DFT results

With r²SCAN+U, we obtain for FeVF5 in P4_2/mnm a density of 3.74 g/cc and a ΔE vs. competing phases of 38 meV/atom.